Simulation summary

Ga3Sn (space group Pm-3m) by HISS (remark: doubtful) => density of states within about 0.2 eV of the Fermi level 0.347 states/eV per atom, mean Fermi velocity 12.96 10⁵ m/s
GdIr (space group P6$_{3}$/mmc) by PBEsol+U => theoretical band gap 0.0 eV
TiRuAl$_{2}$ (space group F-43m), at 4 GPa by r2SCAN (remark: without LO-TO splitting) => highest zone-center phonon frequency 399 cm⁻¹
Al$_{3}$N$_{2}$P (space group P3m1) by PET-OMAD-S (machine-learned potential) (remark: without LO-TO splitting) => highest zone-center phonon frequency 716 cm⁻¹